{"compound": "MnFeP2O7", "space_group": "Pc, no. 7", "method": "r²SCAN+U", "mass per unit volume [g/cc]": 2.50}
{"compound": "KNaTe", "space_group": "Pnma, no. 62", "method": "r²SCAN+rVV10", "mass per unit volume [g/cc]": 3.16, "E_compound − E_competing phases [meV per atom]": -53, "atomisation energy per atom [eV per atom]": 2.73}
{"compound": "HoAl3", "space_group": "P63/mmc, no. 194", "method": "DFT (PBE)", "mass per unit volume [g/cc]": 5.24, "E_compound − E_competing phases [meV per atom]": 3, "total DOS at the Fermi energy [per eV per atom]": 0.38, "experiment": "HoAl3 (hexagonal): density 5.372 g/cm³ (X-ray density)"}
{"compound": "Cs4SrSn3Se9", "space_group": "R3, no. 146", "method": "r2SCAN meta-GGA", "mass per unit volume [g/cc]": 4.53, "E_compound − E_competing phases [meV per atom]": -14, "atomisation energy per atom [eV per atom]": 3.33}